Relaxed structures from a DFT study of MgCp2 adsorbed on hydroxylated monoclinic HfO2(-111), with 2.3 terminal OH and 2.3 bridging OH per nm²

They can include metastable forms and reference structures, such as a clean host or a free molecule. Learned potentials proposed many of the starting structures, and made any amorphous part.

A slab (C10H22Hf36MgO78), relaxed in r2SCAN+rVV10 with the first 45 atoms held:
147
Lattice="11.8704 0 0 -4.9449 11.0328 0 0 0 32" pbc="T T F"
H 5.751 0.775 5.004
H 0.148 4.439 5
H 6.411 8.122 5.001
O 6.536 0.742 5.556
O 0.933 4.409 5.553
O 7.196 8.091 5.554
H 7.313 2.317 5.789
H 1.708 5.995 5.787
H -3.897 9.674 5.787
O 7.827 3.063 6.194
O 2.221 6.74 6.193
O -3.384 10.418 6.194
O 10.59 0.437 6.717
O 4.985 4.115 6.717
O -0.62 7.793 6.717
O 4.18 0.523 6.891
O -1.425 4.201 6.891
O 4.84 7.878 6.891
O 1.743 1.992 7.309
Hf 9.5 2.307 7.263
O 8.008 5.67 7.308
Hf 3.895 5.984 7.263
O 2.403 9.348 7.307
Hf -1.71 9.662 7.263
Hf 6.26 0.164 7.485
O 8.253 0.694 7.528
Hf 3.756 2.563 7.468
Hf 0.655 3.841 7.484
O 2.648 4.372 7.528
Hf -1.849 6.241 7.467
Hf 6.92 7.519 7.484
O -2.957 8.05 7.527
Hf 4.416 9.918 7.467
Hf 0.508 0.409 7.787
Hf 6.774 4.087 7.787
Hf 1.168 7.764 7.787
O 5.817 2.115 8.188
O 0.213 5.793 8.187
O 6.478 9.47 8.187
O -0.555 2.245 8.378
O 5.71 5.923 8.378
O 0.104 9.6 8.378
O 8.502 3.201 8.729
O 2.897 6.879 8.728
O -2.708 10.556 8.728
O 3.695 2.752 9.427
O -1.91 6.454 9.441
O 4.364 10.12 9.436
O 6.607 0.137 9.79
O 1.004 3.825 9.785
O 7.286 7.511 9.799
O 0.207 0.288 9.942
O 6.476 3.982 9.936
O 0.862 7.665 9.943
Hf 5.494 1.968 10.287
Hf -0.126 5.665 10.308
Hf 6.159 9.331 10.295
Hf -0.268 2.272 10.53
Hf 5.999 5.963 10.536
O 4.223 0.41 10.636
O -1.384 4.085 10.612
O 4.886 7.774 10.599
Hf 0.384 9.635 10.6
O 9.627 1.668 10.666
Hf 8.511 3.482 10.748
O 4.024 5.371 10.67
Hf 2.901 7.189 10.744
O -1.592 9.031 10.686
Hf -2.69 10.838 10.758
Hf 8.357 0.112 10.983
Hf 2.758 3.811 10.954
Hf -2.834 7.463 11.02
O 1.779 1.777 11.348
O 8.042 5.469 11.362
O 2.42 9.161 11.361
O 7.228 1.936 11.492
O 1.633 5.649 11.483
O -3.977 9.305 11.551
O 4.569 3.027 11.811
O -1.061 6.669 11.875
O 5.211 10.331 11.86
O -0.286 2.517 12.552
O 6.003 6.265 12.567
O 0.341 9.865 12.645
O 8.794 3.471 12.89
O 3.213 7.208 12.905
O 2.424 3.697 13.018
O -2.382 10.847 12.976
O -3.16 7.353 13.143
O 3.091 11.021 13.083
Hf 1.464 1.687 13.476
Hf 7.737 5.335 13.479
Hf 2.103 9.039 13.51
O 0.003 5.043 13.734
O 5.599 1.404 13.78
Hf 7.592 1.914 13.813
Hf 4.505 3.259 13.757
Hf 1.997 5.604 13.771
Hf -3.602 9.302 13.815
Hf 5.149 10.569 13.814
Hf -1.097 6.847 13.894
O 6.291 8.763 13.875
O 0.246 0.096 14
Hf -1.265 3.439 14.013
O 6.518 3.778 13.978
Hf 4.999 7.154 14.031
O 0.919 7.426 14.006
Hf -0.612 10.9 14.194
O 9.673 1.553 14.417
O 3.264 1.773 14.426
O 4.079 5.27 14.386
O 9.506 5.252 14.492
O -1.546 8.881 14.562
O 3.928 9.015 14.565
O 0.425 2.71 15.066
O 6.688 6.35 15.109
O 1.157 10.056 15.102
H 0.949 3.472 15.45
H 1.662 10.776 15.55
H 7.228 7.026 15.553
O 1.757 4.92 15.675
O 7.324 1.384 15.758
H -0.405 5.73 15.882
O -3.695 8.879 15.89
H 2.526 4.872 16.247
H 4.685 0.994 16.319
H 8.105 1.39 16.317
H 2.029 1.592 16.409
H 7.476 9.256 16.43
C -0.839 6.428 16.588
Mg -1.823 8.627 16.621
C 3.882 0.351 16.691
H 8.901 5.763 16.813
C 2.552 0.823 16.949
C -2.118 6.283 17.221
H 1.056 7.332 17.336
C 0.014 7.107 17.51
C -0.769 10.415 17.708
H 0.2 9.97 17.88
C 2.034 0.122 18.023
H 1.037 0.23 18.429
C -2.048 6.912 18.469
C -1.915 10.266 18.503
C -0.724 7.394 18.653
H -2.861 7.004 19.175
H -2.014 9.619 19.361
H -0.367 7.942 19.513
